Calculated properties

CuZnSe2 in No. 26
functional: SevenNet-l3i5 (machine-learned potential)
bulk modulus B0: 64 GPa